First-principles data

formula, theory, remark, result
Σ51 [1-10] symmetrical tilt boundary on the (117) plane in f.c.c. aluminum, RPBE, the same calculation in r2SCAN missed its lab check, GB energy 0.450 J m-2
reaction Ti(N(CH3)2)2Cl2(g) + Si2Cl6(g) + 3 H2(g) → TiSi2(s) + 2 CH3NCH2(g) + 8 HCl(g), ωB97M-V with measured sublimation enthalpies and rev-vdW-DF2's formation energy of the solid, this method missed its lab check, "change in enthalpy on reaction, ΔH, at 298 K 7.69 eV"